Compound  Symmetry  System  lab value  Functional  Remark  Result
Al4 Ca2 Pd3 Pt1  P-4m2  point defect V_Al⁰ (site 3 of 3), supercell size: 30 atoms, reference: pure elements  -  r2SCAN meta-GGA  -  E_f 1.8 eV
Ca1 Sc1 Zn4  F-43m  point defect Hf_Sc, 1 out of 4  -  HSE06 hybrid DFT  -  mean density of states in a window of roughly ±0.4 eV centred on E_F 0.428 states/eV per atom
Ti2IrPtCu2Al2  P-4m2  neutral Cu vacancy (site 1 of 2), 32-atom cell  -  PBEsol+DMFT  -  highest long-lived on-site d-electron moment in the paramagnetic (PM) phase 0.160 Bohr magnetons; max. d-shell μ_inst 1.589 Bohr magnetons
Os1 P4 Ru1  P2/m  (110) facet, 5.0 Å thick  -  GGA-PBEsol  doubtful: the gap is so narrow that the bands may be crossed or inverted  theoretical direct band gap 0.518 eV
gamma-tellurium(IV) oxide  -  -  TeO2 (amorphous): optical gap 3.79 eV (UV optical absorption)  r2SCAN+rVV10  -  theoretical maximum bandgap in the neighbourhood of the Fermi energy 3.432 eV; theoretical gap between the highest occupied and lowest unoccupied levels 3.432 eV
Au2 Mg1 Sn1  Fm-3m  (110) facet, 9.5 Å thick  -  MACE-MPA-0 (machine-learned potential)  -  γ_surf 0.4 J/m2
ordered AlSb₀.₇₅P₀.₂₅  P-43m  -  -  PET-MAD-S 1.6 (machine-learned potential)  -  volume 27 Å³/atom
NaCuC2  P4/mmm  (110) surface, 15.8 Å film  -  PBEsol+D3(BJ)  doubtful: it includes the strain energy of another functional's geometry  γ_surf 0.4 J/m2
C14 HfMn₂  -  point defect Ti_Hf, 1 out of 12  -  r2SCAN+rVV10  doubtful  mean density of states in a window of roughly ±0.4 eV centred on E_F 0.749 states/eV per atom; spin polarisation in the vicinity of the Fermi level -23.70 %; total spin magnetic moment of the cell 58.78 Bohr magnetons; largest on-site spin moment 3.265 Bohr magnetons
Mn1 Se4 Y2  I4₁/amd  point defect In_Mn, 1 out of 4  -  r2SCAN meta-GGA  -  lattice constant a 8.241 Å; unit cell dimension c 11.61 Å; average nearest-neighbor distance at the 4-coordinate dopant site 2.696 Å; relative variation of the volume per atom 1.510 %
Bi1 Cs2 F6  P-3m1  -  -  DFT-LDA  doubtful: the average over energy may be far from the value at the Fermi level itself, and can even change the other way  mean density of states in a window of roughly ±0.2 eV centred on E_F 0.569 states/eV per atom
Br1 H3 S1  R3m  -  -  DFT-LDA  doubtful: it relaxed to a cell whose proportions differ from the given one's by over 8%  volume 14 Å³/atom
SrCoTeO5  C2/c  (010) surface, 9.4 Å film  -  HSE06 hybrid DFT  -  ionization potential (IP) 5.7 eV
Ag3 Al4  R-3m  (11-20) facet, 7.4 Å thick  -  GGA-PBEsol  -  work function 4.3 eV
Hg7 Se2 Te5  P1  point defect Sb_Hg (site 5 of 7), 1 out of 14  -  r2SCAN meta-GGA  -  ΔE_sub 1.3 eV
ordered Cd₀.₂₅Zn₀.₇₅S₀.₆₂₅Se₀.₃₇₅  P3m1  point defect V_S⁰ (site 5 of 5), 48-atom host supercell  -  HSE06 hybrid DFT  -  average outward relaxation of the first-neighbor shell around the defect 0.004 Å; maximum atomic displacement in the host lattice 0.779 Å
Bi4 O3 S3  Cc  -  -  MACE-MPA-0 (machine-learned potential)  -  volume 25 Å³/atom
Ge1 Ni1 Zr1  Pnma  (001) facet, 3.6 Å thick  -  DFT-LDA  -  work function 3.8 eV
Pt2 Th1  I4/mmm  (100) facet, 8.3 Å thick  -  HLE17  -  work function 4.2 eV
Hf2 N1 Ta1 Ti1  P4/mmm  point defect Ta_Ti⁰, 30-atom host supercell  -  HSE06 hybrid DFT  -  mean density of states in a window of roughly ±0.4 eV centred on E_F 0.457 states/eV per atom
TaV2N  C2/m  -  -  TM  -  mean density of states in a window of roughly ±0.2 eV centred on E_F 0.556 states/eV per atom; mean Fermi velocity ⟨v_F⟩ 3.272 10⁵ m/s
CaIrGaAl  R3m  neutral Al vacancy, 52-atom cell  -  r2SCAN meta-GGA  -  mean density of states in a window of roughly ±0.4 eV centred on E_F 0.398 states/eV per atom
Ge1 Hg1 S1  -  thin film exposing the (11-20) face, ca. 9 Å thick, outermost germanium exchanged for silicon  -  HSE06 hybrid DFT  -  ionization potential (IP) 5.4 eV
N2 O1 Zr2  C2/m  (010) facet, 8.5 Å thick  -  HSE06 hybrid DFT  -  ionization potential (IP) 5.2 eV